We ran PBEsol ΔSCF on r²SCAN+rVV10 geometries on a surface O atom (bonded to Si, and to Si of the adsorbate; level with the adsorbate-free surface's top heavy atom) beside the adsorbed product of the step O-SiH(NMe2)2* + H → O-SiH(NMe2)(NMeCH2)* + H2 (earlier: SiH(NMe2)3 binds at O-H and loses NMe2 as HNMe2) on α-cristobalite SiO2 (101) with silanol number α_OH = 4.9 nm⁻² (single silanols) (coverage = 0.61/nm2) (remark: its lab check passed, but had no case like this; the product may have lower forms) and found that its O 1s core-electron binding energy (CEBE) from the adsorbate-free substrate's vacuum level on a scale anchored to one measured line is 537.62 eV and its O 1s binding energy shift relative to the substrate peak is -0.32 eV.